DFT results

r2SCAN+D3(BJ)-ATM gives BeRb4P2 in R-3m, no. 166 a static dielectric constant of 7.7.